DFT results

SrCaTiMnO6 in Pmmm | WC (remark: doubtful: it includes the strain energy of another functional's geometry) | ΔE_mix vs. P4/mmm Sr₂TiMnO₆ and P4/mmm Ca₂TiMnO₆ 1.692 meV/atom